- V_O-2H complex in a-InGaO with In:Ga = 1:2: HSE06 (relaxed in HSE06) (remark: a learned potential made the glass; not checked against measurements) standard deviation of the easiest single hop's barrier height over sites, for H hopping from metal to metal in charge state 0 0.42 eV
- interstitial hydrogen in amorphous gallium zinc oxide (Ga:Zn = 1:5): DD-PBE0 (remark: a learned potential made the glass; not checked against measurements) σ(Em,min) over sites, proton hop to another O, q = +1 0.28 eV, standard deviation of the easiest single hop's barrier height over sites, for H hopping from metal to metal in charge state -1 0.34 eV
- interstitial hydrogen in amorphous indium gallium oxide (In:Ga = 1:1): HSE06 (relaxed in HSE06) (remark: a learned potential made the glass; not checked against measurements; in r2SCAN it would probably ionise first at some sites) standard deviation of the easiest single hop's barrier height over sites, for H hopping from metal to metal in charge state -1 0.27 eV
- interstitial H in amorphous In-Ga-Zn oxide (In:Ga:Zn = 2:1:3): HISS (remark: a learned potential made the glass; not checked against measurements; in r2SCAN it would probably ionise first at some sites) standard deviation of the easiest single hop's barrier height over sites, for H hopping from metal to metal in charge state -1 0.30 eV
- amorphous indium gallium zinc oxide (In:Ga:Zn = 3:2:1 in atomic ratio) with interstitial hydrogen: hybrid DFT (HSE06) (remark: a learned potential made the glass; not checked against measurements; in r2SCAN it would probably ionise first at some sites) standard deviation of the easiest single hop's barrier height over sites, for H hopping from metal to metal in charge state -1 0.39 eV
- H_i in low-density a-InGaZnO4 (ρ = 4.75 g/cm³): DFT (r2SCAN) (remark: a learned potential made the glass; not checked against measurements) σ(Em,min) over sites, proton hop to another O, q = +1 0.27 eV
- interstitial H in amorphous In-Zn oxide (In:Zn = 5:1): HISS (remark: a learned potential made the glass; not checked against measurements) σ(Em,min) over sites, proton hop to another O, q = +1 0.30 eV
- an O vacancy holding one H in amorphous In-Zn oxide (In:Zn = 1:3): DD-PBE0 (remark: a learned potential made the glass; not checked against measurements; only 10 of 21 sites gave a value; in r2SCAN it would probably ionise first at some sites) standard deviation of the easiest single hop's barrier height over sites, for H hopping from metal to metal in charge state +1 0.57 eV
- interstitial hydrogen in amorphous indium zinc oxide (In:Zn = 1:1): DD-PBE0 (remark: a learned potential made the glass; not checked against measurements; in r2SCAN it would probably ionise first at some sites; a larger cell would probably lower r2SCAN's barrier at some sites) standard deviation of the easiest single hop's barrier height over sites, for H hopping from metal to metal in charge state -1 0.35 eV
- amorphous indium gallium zinc oxide (In:Ga:Zn = 2:1:2 in atomic ratio) with interstitial hydrogen: HISS (remark: a learned potential made the glass; not checked against measurements; in r2SCAN it would probably ionise first at some sites) standard deviation of the easiest single hop's barrier height over sites, for H hopping from metal to metal in charge state -1 0.33 eV
- V_O defect in amorphous In-Ga-Zn oxide, In/Ga/Zn = 1/2/1: DD-PBE0 (remark: a learned potential made the glass; not checked against measurements) standard deviation among sites of the lowest single-hop migration barrier of the vacancy, charge state +2 0.39 eV
- an O vacancy holding one H in amorphous In-Ga-Zn oxide (In:Ga:Zn = 1:3:2): HSE06 (relaxed in HSE06) (remark: a learned potential made the glass; not checked against measurements) inter-site standard deviation of the lowest single-step barrier, metal-bound H to hydroxyl, charge +1 0.21 eV, standard deviation of the easiest single hop's barrier height over sites, for H hopping from metal to metal in charge state +1 0.81 eV